First-principles data

| Compound | Symmetry | Case | Theory | Volume [A^3/atom] |
|---|---|---|---|---|
| tetragonal Pd2CuSn | P4/mmm | under 4 GPa pressure | PET-OMat-S (machine-learned potential) | 15 |